Simulation summary

Q: What does HSE06 give for substitutional Cu on the Si site in beta-SiC (3C structure, net charge -1, electron spin 1, approximate point group C3v)?
A: The total carbon spin population is 1.29 electrons, the total copper spin population is 0.59 electrons and the total silicon spin population is 0.11 electrons.